First-principles data

Calculations on a neutral O vacancy defect (v<sub>O</sub>) (site 3 of 6) in HgZnSeSO<sub>8</sub> (Pm, no. 6) (24-atom simulation cell) with PBEsol yield a mean outward relaxation of the nearest neighbours around the defect of -0.191 Å and a largest host-atom relaxation distance of 0.261 Å. With HSE06@PBE, we obtain for GeSiN<sub>2</sub>O (Cm, no. 8) a theoretical energy gap of 5.2 eV. Calculations on a Si-on-B substitution (Si<sub>B</sub>) in GaBP<sub>2</sub> (R3m, no. 160) (+1% biaxial strain in the (0001) plane (cubic {111}), 25% Si substitution) with PBE yield a lattice parameter along the a axis of 3.581 Å, a c lattice constant of 17.99 Å, an average distance from the dopant site to its 4 nearest neighbors of 2.287 Å and a relative variation of the volume per atom of 1.812 %. Calculations on a neutral O vacancy defect (v<sub>O</sub>) (next to 3 Nb and 1 Zr) in HfZrNb<sub>2</sub>O<sub>8</sub> (Pm, no. 6) (24-atom cell, μ<sub>i</sub> = μ<sub>i</sub>(pure element)) with SevenNet-0 (machine-learned potential) yield a formation enthalpy of 4.4 eV. Calculations on Cu<sub>4</sub>MnCdSn<sub>2</sub>S<sub>8</sub> (Amm2, no. 38) with LDA yield a net magnetic moment μ of 0.3 μB per atom. With WC, we obtain for a free-standing 2D crystal of Sb<sub>2</sub>Te<sub>3</sub> (R-3m, no. 166) (number of layers: 1) a valence band maximum below the vacuum level of 4.9 eV. Calculations on the (0001) face of ordered In<sub>0.25</sub>Al<sub>0.75</sub> (P6<sub>3</sub>/mmc, no. 194) (film 10.3 angstroms in thickness) with PET-OMAD-S (machine-learned potential) yield a surface energy per unit area of 0.7 J m⁻². With PBE, we obtain for the (0001) face of hcp Co (P6<sub>3</sub>/mmc, no. 194) (film 8.0 angstroms in thickness) a surface energy per unit area of 2.1 J m⁻². In experiments on Co (β (HCP), P63/mmc), the mean surface energy is 2.1 J/m². With LDA, we obtain for Li<sub>2</sub>TaNbO<sub>6</sub> (R3, no. 146) an ε(0) of 40. Calculations on Cu (Fm-3m) with LDA yield a mean density of states in a window of roughly ±0.2 eV centred on E<sub>F</sub> of 0.295 states/eV per atom and an average band velocity magnitude at E<sub>F</sub> of 11.08 10⁵ m/s. With PBE, we obtain for the (010) face of brookite TiO<sub>2</sub> (film 4.6 angstroms in thickness) a nearest-neighbor distance averaged over all atoms of 1.831 Å, a vertical distance between the film's topmost and bottommost nuclei of 3.979 Å and a minimum atomic pair distance r<sub>min</sub> of 1.816 Å. With r2SCAN, we obtain for a Si-on-Ge substitution (Si<sub>Ge</sub>) in CdGeO<sub>3</sub> (R-3c, no. 167) (substituted fraction x = 1/8) a lattice parameter along the a axis of 5.249 Å, a c lattice constant of 12.86 Å, an average distance from the dopant site to its 6 nearest neighbors of 1.831 Å and a relative variation of the volume per atom of -1.407 %. Calculations on Si substituting for Ge in MnP-type PdGe (Pnma) (6.25% Si) with PBE yield a lattice parameter along the a axis of 5.857 Å, a unit cell dimension b of 3.555 Å, a c lattice constant of 6.337 Å, an average distance from the dopant site to its 8 nearest neighbors of 2.636 Å and a relative variation of the volume per atom of -0.557 %. Calculations on an In-on-Sn substitution (In<sub>Sn</sub>) in cubic Nb<sub>3</sub>Sn (substituted fraction x = 1/8) with r2SCAN yield a substitutional energy of 0.8 eV. Calculations on Se substituting for P (4-fold site) in MoP2 (Cmc21) (1 in 24) with LDA yield a mean density of states in a window of roughly ±0.4 eV centred on E<sub>F</sub> of 0.186 states/eV per atom. With PBE, we obtain for a slab cut parallel to the (110) plane of RuAl (thickness ~11 Å, Ti replacing the outermost Al atoms) a nearest-neighbor distance averaged over all atoms of 2.580 Å, a thickness d from the bottommost to the topmost atom of 8.485 Å and a substituent–host nearest-neighbor distance in the film of 2.564 Å.